Simulation summary

With PBEsol, we obtain for Ga2InNi3 (#123) a ρ_calc of 9.23 g/cm3 and a density of states at the Fermi energy of 0.39 per eV per atom.

Calculations on GaGeSe (#166) with r2SCAN+D4 yield a shear modulus of 24 GPa and a modulus of elasticity of 58 GPa.